Zr3B4N (R-3m) by PBEsol, Reuss's bound at 300 K → Reuss bulk modulus at 300 K by PBEsol 245.1 GPa
ZrTi(CN2)N2 (P3m1) by HSE06 → calculated least direct gap 3.02 eV
Zr2InC MAX phase, wavelength: 450, thickness: 10 by PBEsol, for the best-conducting or the mean polarisation → energy of the lowest plasmon for the best-conducting or the mean polarisation 15.28 eV
MnRhGe (Pnma) by r²SCAN → root-mean-square Fermi velocity 4.60 10⁵ m/s, excess of the majority spin's squared plasma frequency over the minority's 5.0 eV²
Ni2HfS2 (P-3m1) by r²SCAN → net magnetic moment 0.00 μB/atom
CaNi2Si (Cmcm) by r²SCAN → width of the hyperbolic range of photon energy 0.12 eV, chroma C* 5, lightness L* 78, redness a* -2, yellowness b* 5, least plasma energy over polarisations 1.57 eV
ScTcRuSb (P4/nmm), element: Sb by a learned potential, harmonic, on a structure that the potential relaxed and DFT didn't → lowest optical phonon at Γ (negative if imaginary) by a learned potential 103 cm⁻¹, highest phonon at Γ without the LO shift by a learned potential 285 cm⁻¹, lowest phonon among the waves that double the cell (negative if imaginary) by a learned potential 87 cm⁻¹, most imaginary phonon (negative, or 0 if there is none) by a learned potential 0 cm⁻¹, top of the phonon spectrum by a learned potential 293 cm⁻¹, mean phonon frequency by a learned potential 186 cm⁻¹
ScPtAs (F-43m) by HSE06 → calculated band gap 0.00 eV
CsWO3F (Cm) by PBE0 → net magnetic moment 0.00 μB/atom
NaTaW2S6 (P-62m), temperature: 300 by Boltzmann equation in PET-MAD, on a structure that the potential relaxed and DFT didn't → mean lattice thermal conductivity at 300 K by the Boltzmann equation in a learned potential 11.59 W/(m K), lattice thermal conductivity in its best direction at 300 K by the Boltzmann equation in a learned potential 16.90 W/(m K), lattice thermal conductivity in its worst direction at 300 K by the Boltzmann equation in a learned potential 0.97 W/(m K), ratio of the best direction's lattice thermal conductivity to the worst's at 300 K by the Boltzmann equation in a learned potential 17.43, mean lattice thermal conductivity with one isotope of each element at 300 K by the Boltzmann equation in a learned potential 11.89 W/(m K), mean width of the phonons, as a share of their frequency, at 300 K by the Boltzmann equation in a learned potential 0.7 %
BaICl (Pnma) by r²SCAN → electronic permittivity by r2SCAN 3.64
HfNi4P2 (P42/mnm), wavelength: 633, thickness: 10 by PBEsol, from the optical spectrum → plasma energy of the free electrons 3.36 eV